Simulation summary

an O vacancy near the interface of amorphous Al2O3 on monolayer MoS2, 5.3 Å into the amorphous Al2O3 from interface 2, at a site bonded to 3 Al; HSE06+D3(BJ) (remark: one site in one model; shallow levels aren't counted; a nearby site is lower; a lower state of another sort isn't counted; a lower structure may be missing); stable charge state q for all Fermi levels in the gap of the MoS$_{2}$ monolayer: 2 e
an O vacancy near the interface of amorphous SiO2 on monolayer MoS2, 7.3 Å into the amorphous SiO2 from interface 2, at a site bonded to 2 Si; r²SCAN+rVV10 (remark: one site in one model; shallow levels aren't counted); stable charge state q for all Fermi levels in the gap of the MoS$_{2}$ monolayer: 0.00 e